## intermetallic LaZnCu4 in #216
PBEsol results
remark: without LO-TO splitting
highest phonon wavenumber at q = 0 (without LO–TO splitting): 261 cm⁻¹